PBE0-D3(BJ) run on gas-phase reaction YEtCl2 → YCl2 + Et finished: initial-state Y-C bond length for the ligand that is lost = 2.285 Å, Σ(Wiberg-Mayer bond orders) to the leaving ligand = 0.77, relaxed stretching force constant of the bond being broken = 170 N/m, q_Bader(leaving ligand) in the reactant = -0.57 e, vertical bond dissociation energy, electronic energy only = 309 kJ mol⁻¹
PBE0-D3(BJ) run on gas-phase reaction Y(nPr)3 → Y(nPr)2 + nPr finished: initial-state Y-C bond length for the ligand that is lost = 2.350 Å, Σ(Wiberg-Mayer bond orders) to the leaving ligand = 0.71, relaxed stretching force constant of the bond being broken = 145 N/m, q_Bader(leaving ligand) in the reactant = -0.65 e, vertical bond dissociation energy, electronic energy only = 316 kJ mol⁻¹